r²SCAN with the RPA's correction predicts that a neutral O monovacancy in trigonal Ba₃MgNb₂O₉ [P3̄m1] has a V_O formation energy (RPA-corrected) of 6.60 eV.

r²SCAN with the RPA's correction predicts that a neutral O vacancy in Hf3SnO8 [P2] has a V_O formation energy (RPA-corrected) of 5.04 eV.

r²SCAN with the RPA's correction predicts that a neutral O vacancy in CaHf(BO3)2 [R-3] has a V_O formation energy (RPA-corrected) of 6.84 eV.

r²SCAN with the RPA's correction predicts that a neutral O vacancy in Sc2Ti2O7 [C2/m] has a V_O formation energy (RPA-corrected) of 5.81 eV.